r2SCAN+rVV10//rev-vdW-DF2 predicts that the reaction Ru(Cp)* + O* → Ru(cyclo[CCHCHCHCH])* + OH* on Ru(10-15) (remark: the same calculation in rev-vdW-DF2 missed its lab check; the barrier may be far too high, as the path may not begin at the reactant's lowest pose) has an activation energy relative to the separately adsorbed reactants of 1.58 eV.